At the transition-state theory with Eckart tunneling on ωB97M-V//ωB97X-D3(BJ) level, the gas-phase ligand exchange SiH3N(CH3)2 + AlH3 → SiH4 + AlH2(N(CH3)2) (remark: not checked against measurements; overstated, as the saddle lies below the reactants) shows a log₁₀[k$_∞$(100 °C)/(cm³ molec⁻¹ s⁻¹)] of -9.5, a log₁₀[k$_∞$(200 °C)/(cm³ molec⁻¹ s⁻¹)] of -10.1, a log₁₀[k$_∞$(300 °C)/(cm³ molec⁻¹ s⁻¹)] of -10.8 and a log₁₀[k$_∞$(400 °C)/(cm³ molec⁻¹ s⁻¹)] of -11.2.